First-principles data

Calculations on As2Se5 (Fdd2) with DD-RSH-CAM with spin-orbit coupling yield a calculated bandgap difference (lowest direct − fundamental, DD-RSH-CAM) of 0.01 eV.
With DD-RSH-CAM with spin-orbit coupling, we obtain for ordered MgTe0.5S0.5 (R3m) a calculated bandgap difference (lowest direct − fundamental, DD-RSH-CAM) of 0.00 eV.